{"formula": "diamond cubic Si", "sg": "Fd-3m", "case": "Au on Si's site next to Ge on Si's site, net spin 2 μB at charge +1 and 3 μB at charge 0", "xc": "DD-r2SCAN", "remark": "the spin is unsure", "E(+/0) - E_VBM [eV]": 0.22, "E_CBM - E(+/0) [eV]": 0.93}
{"formula": "tetragonal perovskite barium metatitanate", "case": "Pt interstitial defect", "xc": "r2SCAN with HSE06 band edges + a hydrogenic model with r2SCAN's band mass", "remark": "the perfect host is probably unstable at 0 K; a lower state may be missing; spin-orbit coupling matters here, and is left out; less sure for a partly filled d or f shell; the host's gap is unsure", "E(2+/+) - E_VBM [eV]": 3.30, "E_CBM - E(2+/+) [eV]": 0.00, "E(+/0) - E_VBM [eV]": 3.31, "E_CBM - E(+/0) [eV]": 0.00}
{"formula": "zincblende SiGe", "case": "vacancy–P complex (V_Si–P_Ge), an ordered alloy, net spin 1 μB at charge 0 and 2 μB at charge -1", "xc": "HISS", "remark": "the spin is unsure; this method missed its lab check", "E(0/-) - E_VBM [eV]": 0.63, "E_CBM - E(0/-) [eV]": 0.72}
{"formula": "cubic Y2O3", "sg": "Ia-3", "case": "Cu on Y's site, on the Y site with 6 O neighbours at a mean 2.28 Å, net spin 2 μB at charge +2 and 1 μB at charge +1", "xc": "DD-r2SCAN", "remark": "the same atoms are lower as another defect; the host itself traps this carrier about as well", "E(2+/+) - E_VBM [eV]": 1.18, "E_CBM - E(2+/+) [eV]": 5.64}
{"formula": "InAlP2", "sg": "P-4m2", "case": "Rh substitutional on Al", "xc": "HSE06", "remark": "less sure for a partly filled d or f shell", "E(-/2-) - E_VBM [eV]": 1.90, "E_CBM - E(-/2-) [eV]": 0.37}
{"formula": "PbZrO3", "sg": "Pbam", "case": "Nb on Pb's site, on the 4h site with 8 O neighbours at a mean 2.73 Å", "xc": "HSE06", "remark": "less sure for a partly filled d or f shell; a charge may not be stable; the host's gap is unsure", "E(3+/2+) - E_VBM [eV]": 2.67, "E_CBM - E(3+/2+) [eV]": 1.26, "E(2+/+) - E_VBM [eV]": 2.79, "E_CBM - E(2+/+) [eV]": 1.14}
{"formula": "alpha-quartz silicon(IV) oxide", "case": "S–Ga complex (S_O–Ga_Si), in its lowest form at each charge", "xc": "HSE06", "remark": "not checked against measurements", "E(+/0) - E_VBM [eV]": 1.92}
{"formula": "polar orthorhombic hafnium(IV) oxide", "sg": "Pca2_1", "case": "Y–Sr complex (Y_Hf–Sr_Hf), in its lowest form at each charge", "xc": "DD-r2SCAN", "remark": "the pair may not be bound; its two charges lie on unlike sites or axes; not checked against measurements", "E(-/3-) - E_VBM [eV]": 1.77, "pressure coefficient of ε(-1/-3) − EV [meV/GPa]": 11, "pressure coefficient of the (-1/-3) transition level relative to the conduction band, as depth below the CBM [meV/GPa]": 0}
{"formula": "zincblende gallium monophosphide", "case": "Sr substitutional on Ga", "xc": "DD-RSH-CAM", "remark": "this method missed its lab check", "E(0/-) - E_VBM [eV]": 0.81, "E_CBM - E(0/-) [eV]": 1.50}
{"formula": "Zn2SnO4", "sg": "P4122", "case": "Mg on Sn's site", "xc": "HSE06", "remark": "a charge may not be stable; the carriers may be the host's own; the host's gap may be too narrow", "E(2+/+) - E_VBM [eV]": 0.14, "E_CBM - E(2+/+) [eV]": 3.17}
{"formula": "OH2 on Se's site in free-standing monolayer 2H-WSe2", "xc": "dielectric-dependent range-separated hybrid r2SCAN", "remark": "such values missed their lab check", "E(2+/+) - E_VBM [eV]": 0.47, "E_CBM - E(2+/+) [eV]": 2.11, "Fermi-level position of the +2/+1 charge-state transition, with the vacuum level as zero [eV]": -5.30}
{"formula": "vacancy of B beside O on N's site in free-standing monolayer h-BN", "xc": "rev-vdW-DF2", "remark": "an unsure charge correction; such values missed their lab check", "E(-/2-) - E_VBM [eV]": 5.45, "Fermi-level position of the -1/-2 charge-state transition, with the vacuum level as zero [eV]": -0.52}
{"formula": "Dy2O3", "sg": "Ia-3", "case": "Ru on Dy's site, on the 8a site with 6 O neighbours at a mean 2.28 Å", "xc": "DD-RSH-CAM", "remark": "less sure for a partly filled d or f shell; the host's gap may be too wide", "E(2+/+) - E_VBM [eV]": 2.63, "E_CBM - E(2+/+) [eV]": 4.10, "E(+/0) - E_VBM [eV]": 3.73, "E_CBM - E(+/0) [eV]": 2.99, "E(0/-) - E_VBM [eV]": 4.86, "E_CBM - E(0/-) [eV]": 1.87}
{"formula": "rutile SnO2", "sg": "P42/mnm", "case": "Pt on Sn's site, in its lowest form at each charge", "xc": "DD-r2SCAN", "remark": "not checked against measurements", "E(+/0) - E_VBM [eV]": 1.27, "pressure coefficient of ε(+1/0) − EV [meV/GPa]": 7, "pressure coefficient of the (+1/0) transition level relative to the conduction band, as depth below the CBM [meV/GPa]": 47}
{"formula": "Si2N2O", "sg": "Cmc21", "case": "C on N's site, net spin 0 μB at charge +1 and 1 μB at charge 0", "xc": "r²SCAN", "remark": "a lower electronic state was found; one charge would lose its carrier to a band; this method missed its lab check", "E(+/0) - E_VBM [eV]": -0.35, "E_CBM - E(+/0) [eV]": 5.98}
{"formula": "sphalerite zinc monoselenide", "case": "Se-on-Zn antisite, net spin 0 μB at charge 0 and 1 μB at charge -1", "xc": "HSE06", "E(0/-) - E_VBM [eV]": 1.89, "E_CBM - E(0/-) [eV]": 0.53}
{"formula": "stibnite (diantimony trisulfide)", "case": "I substitutional on S, on the 4c site with 3 Sb neighbours at a mean 2.63 Å", "xc": "r2SCAN+rVV10 with HSE06 band edges", "remark": "this method missed its lab check", "E(+/-) - E_VBM [eV]": 1.37, "E_CBM - E(+/-) [eV]": 0.46}
{"formula": "beta-trisilicon tetranitride", "case": "Si–Al complex (Si_N–Al_Si), on the N site with 3 Si neighbours at a mean 1.74 Å, net spin 0 μB at charge 0 and 1 μB at charge -1, in a metastable form at charge 0", "xc": "HISS", "remark": "one charge is never the lowest (negative U); the pair isn't bound at some charges; this method missed its lab check", "E(0/-) - E_VBM [eV]": 3.44, "E_CBM - E(0/-) [eV]": 3.18}
{"formula": "HfZrO4", "sg": "Cmmm", "case": "Pd on Hf's site", "xc": "r2SCAN with HSE06 band edges", "remark": "less sure for a partly filled d or f shell; a charge may not be stable; the host's gap may be too narrow", "E(0/-) - E_VBM [eV]": 2.37, "E_CBM - E(0/-) [eV]": 2.93, "E(-/2-) - E_VBM [eV]": 2.57, "E_CBM - E(-/2-) [eV]": 2.73}
{"formula": "Al2SbAs", "sg": "P-4m2", "case": "Li substitutional on Al, an ordered alloy", "xc": "HSE06", "remark": "spin-orbit coupling matters here, and is left out; may be too deep", "E(0/-) - E_VBM [eV]": 0.40, "E_CBM - E(0/-) [eV]": 0.94, "E(-/2-) - E_VBM [eV]": 0.71, "E_CBM - E(-/2-) [eV]": 0.63}
{"formula": "Mg3CdTe4", "sg": "P-43m", "case": "Ge substitutional on Cd, an ordered alloy", "xc": "r2SCAN+rVV10 with HSE06 band edges", "remark": "spin-orbit coupling matters here, and is left out; the host's gap may be too narrow", "E(2+/+) - E_VBM [eV]": 0.59, "E_CBM - E(2+/+) [eV]": 2.16, "E(+/0) - E_VBM [eV]": 1.08, "E_CBM - E(+/0) [eV]": 1.68}
{"formula": "zincblende gallium monoarsenide", "case": "vacancy–Zn complex (V_As–Zn_Ga), in its lowest form at each charge", "xc": "DD-r2SCAN", "E(2+/0) - E_VBM [eV]": 0.25, "pressure coefficient of ε(+2/0) − EV [meV/GPa]": -92, "pressure coefficient of the (+2/0) transition level relative to the conduction band, as depth below the CBM [meV/GPa]": 206}
{"formula": "cubic ceric oxide", "case": "Sc substitutional on Ce, net spin 2 μB at charge +1 and 1 μB at charge 0", "xc": "HSE06", "remark": "the same atoms are lower as another defect; the host itself traps this carrier about as well", "E(+/0) - E_VBM [eV]": 0.79, "E_CBM - E(+/0) [eV]": 2.84}
{"formula": "Zn interstitial in a-Zr2Al2O7", "case": "mean over cells' lowest sites", "xc": "PBEsol on r2SCAN geometries", "remark": "not checked against measurements; a learned potential made the glass; charge or spin leaves the guest in some cells", "E(2+/0) - E_VBM [eV]": 2.81}
{"formula": "vacancy–substitutional complex V_Se–Fe_Mo in a freestanding 2H-MoSe2 sheet", "xc": "r2SCAN+rVV10", "remark": "such values missed their lab check", "E(-/2-) - E_VBM [eV]": 2.03, "E_CBM - E(-/2-) [eV]": -0.46, "Fermi-level position of the -1/-2 charge-state transition, with the vacuum level as zero [eV]": -3.55}
{"formula": "wurtzite aluminium nitride", "case": "vanadium substitutional on Al, net spin 2 μB at charge 0 and 3 μB at charge -1", "xc": "HSE06", "E(0/-) - E_VBM [eV]": 4.67, "E_CBM - E(0/-) [eV]": 0.92}
{"formula": "diamond-cubic germanium", "case": "S–In complex (S_Ge–In_Ge), in its lowest form at each charge", "xc": "r²SCAN", "remark": "one charge would lose its carrier to a band", "E(0/-) - E_VBM [eV]": 0.61, "pressure coefficient of ε(0/-1) − EV [meV/GPa]": -9, "pressure coefficient of the (0/-1) transition level relative to the conduction band, as depth below the CBM [meV/GPa]": 56}
{"formula": "sphalerite zinc telluride", "case": "zinc divacancy (V_Zn–V_Zn), in its lowest form at each charge", "xc": "HSE06", "remark": "the pair may not be bound; not checked against measurements", "E(2-/3-) - E_VBM [eV]": 1.20, "pressure coefficient of ε(-2/-3) − EV [meV/GPa]": -57, "pressure coefficient of the (-2/-3) transition level relative to the conduction band, as depth below the CBM [meV/GPa]": 167}
{"formula": "Bi3SbTe6", "sg": "R-3m", "case": "H on Te's site, an ordered alloy, on the 6c site with 3 Bi neighbours at a mean 3.07 Å", "xc": "r2SCAN+rVV10 with HSE06 band edges", "remark": "spin-orbit coupling matters here, and is left out; a charge may not be stable; this method missed its lab check", "E(+/3-) - E_VBM [eV]": 0.41, "E_CBM - E(+/3-) [eV]": 0.28}
{"formula": "YAG (Y3Al5O12)", "sg": "Ia-3d", "case": "vanadium (V, which isn't a vacancy) on Al's site, on the 16a site with 6 O neighbours at a mean 1.92 Å", "xc": "G0W0@r2SCAN + r2SCAN relaxation energies", "remark": "less sure for a partly filled d or f shell; the host's gap may be too narrow; not converged with the cell's size; not checked against measurements", "E(2+/+) - E_VBM [eV]": 2.05}
{"formula": "Ge4SeS3", "sg": "P-1", "case": "C substitutional on Ge, an ordered alloy, on the 2i site with 2 S + 1 Se neighbours at a mean 2.47 Å", "xc": "G0W0@r2SCAN + r2SCAN+rVV10 relaxation energies", "remark": "a charge may not be stable; not converged with the cell's size; not checked against measurements", "E(2+/+) - E_VBM [eV]": 0.43, "E(+/0) - E_VBM [eV]": 0.86}
{"formula": "β-gallium sesquioxide", "case": "O interstitial, net spin 1 μB at charge -1 and 0 μB at charge -2, in a metastable form at charge -2", "xc": "HISS", "remark": "one charge is never the lowest (negative U); this method missed its lab check", "E(-/2-) - E_VBM [eV]": 3.68, "E_CBM - E(-/2-) [eV]": 1.71}